Q: What does HSE06 on r²SCAN geometries give for interstitial Li at the Ga core of the 30° Shockley partial in GaAs (space group F4̄3m) (Burgers vector 1/6⟨112⟩, line along ⟨110⟩, glide plane (111), core structure: glide set, with its core atoms paired along the line, one defect per 16.0 Å of line) (remark: the same calculation in r2SCAN missed its lab check in Si; includes the potential of a charged line, which depends on the cell)?
A: The Eb to the dislocation (q = +1, Eb > 0 attractive) is 0.70 eV.

Task: estimate the dielectric-dependent r²SCAN hybrid on r²SCAN geometries result for interstitial N at the C core of the Frank partial of vacancy type in SiC (space group P6₃mc) (4H, 1/4[0001] Burgers vector, ⟨11-20⟩ line, (0001) fault, lowest core configuration found, one defect per 12.3 Å of dislocation line) (remark: the same calculation in r2SCAN missed its lab check in Si; the clean core has a lower form, which was corrected for; the core shifts or is rebuilt, so it depends on the defects' spacing).
Answer: binding energy to the dislocation (positive = attractive) for a mid-gap Fermi level, charge state +1 at the core and 0 in the bulk 4.23 eV